Computed values

Formula, Symmetry, Case, Method, Remark, Anisotropic component (A∥ − A_iso)/2 of the ⁹¹Zr hyperfine tensor [MHz]
monoclinic ZrO2, P21/c, "interstitial F next to interstitial H, charge -1, spin 1/2, about C1 symmetry, nucleus: Zr with 7 O at 2.06 to 2.28 Å, 3.34 Å from the atom with the most spin", DD-PBE0 on HSE06 geometries, "hardly checked against measurements for such a metal; this charge is never the stable one; the orbital term is left out, and may be large; the isotropic part lacks core polarization", -1.20